First-principles data

Q: What does r2SCAN+D4 give for the (001) facet of Al (Fm-3m, no. 225) (film 10.0 angstroms in thickness)?
A: The surface energy per unit area is 1.20 J/m².
As measured, Al (Fm-3m) has a mean surface energy of 1.14 J/m² (in ultra high vacuum or helium).

Task: estimate the PBEsol result for the (11-20) facet of ordered Ge0.5SiSn0.5C (P3m1, no. 156) (film 5.3 angstroms in thickness) (remark: doubtful: it includes the strain energy of another functional's geometry).
Answer: surface energy per unit area 1.07 J/m²

Q: What does PW91 give for the (100) facet of Pb3S2Se (C2/m, no. 12) (film 12.9 angstroms in thickness) (remark: doubtful: it includes the strain energy of another functional's geometry)?
A: The surface energy per unit area is 0.29 J/m².

Q: What does PET-OMat-S (machine-learned potential) give for the (010) facet of LiBO2 (P21/c, no. 14) (film 6.6 angstroms in thickness)?
A: The surface energy per unit area is 0.58 J/m².

Q: What does PBE+D3 give for the (0001) surface of β-Sn3N4 (P63/m) (5.2 Å film) (remark: doubtful: it includes the strain energy of another functional's geometry)?
A: The surface energy per unit area is 1.71 J/m².

Q: What does vdW-DF-C09 give for the (10-10) facet of Sn2MgBr6 (P-31m, no. 162) (film 18.2 angstroms in thickness) (remark: doubtful: it includes the strain energy of another functional's geometry)?
A: The surface energy per unit area is 0.33 J/m².

Task: estimate the SevenNet-l3i5 (machine-learned potential) result for the (110) surface of BNbO4 (I41/amd) (8.7 Å film).
Answer: surface energy per unit area 1.33 J/m²

Q: What does PBE+D3(BJ) give for the (110) facet of KCsS (F-43m, no. 216) (film 5.5 angstroms in thickness) (remark: doubtful: it includes the strain energy of another functional's geometry)?
A: The surface energy per unit area is 0.24 J/m².

Task: estimate the MACE-MPA-0 (machine-learned potential) result for the (100) surface of IrO2 (P42/mnm) (11.2 Å film).
Answer: surface energy per unit area 1.75 J/m²

Q: What does PBE+D4 give for the (110) surface of CsCl-type RbI (Pm-3m) (12.3 Å film) (remark: doubtful: it includes the strain energy of another functional's geometry)?
A: The surface energy per unit area is 0.18 J/m².

Q: What does PBEsol give for the (110) facet of FeHfSe (F-43m, no. 216) (film 6.1 angstroms in thickness) (remark: doubtful)?
A: The surface energy per unit area is 1.59 J/m².

Task: estimate the PBE result for the (001) facet of cubic TiS2 (film 9.8 angstroms in thickness).
Answer: surface energy per unit area 0.35 J/m²

Task: estimate the PBEsol+D3 result for the (100) facet of ordered Mg0.2Zn0.8S (I-4, no. 82) (film 4.3 angstroms in thickness) (remark: doubtful: it includes the strain energy of another functional's geometry).
Answer: surface energy per unit area 1.10 J/m²

Task: estimate the PET-OMat-S (machine-learned potential) result for the (110) surface of Al2MnCu (P4/mmm) (7.9 Å film).
Answer: surface energy per unit area 1.50 J/m²

Q: What does PBE give for the (110) facet of CaF2-type CoSi2 (film 5.6 angstroms in thickness) (remark: doubtful: it includes the strain energy of another functional's geometry)?
A: The surface energy per unit area is 1.66 J/m².

Task: estimate the PBE result for the (001) facet of rock-salt YAs (Fm-3m, no. 225) (film 11.7 angstroms in thickness).
Answer: surface energy per unit area 0.66 J/m²